DFT results

Lu$_5$Rh$_3$ (P6$_3$/mcm, hexagonal) by DFT-r2SCAN => mean Bader charge (Lu) 1.33 e, mean Bader charge (Rh) -2.22 e
ordered Mg$_{0.25}$Zn$_{0.75}$O (Cm, monoclinic) by DFT-r2SCAN => mean Bader charge (Mg) 1.74 e, mean Bader charge (Zn) 1.27 e, mean Bader charge (O) -1.39 e
C$_{24}$H$_{14}$O$_4$ (P$\bar{1}$, triclinic) by r2SCAN+rVV10 => energy above hull 229 meV/atom, cohesive energy 5.58 eV/atom, density 1.51 g/cm³
La$_3$Pt$_4$Y (P$\bar{1}$, triclinic) by DFT-r2SCAN => volume 24.5 Å³/atom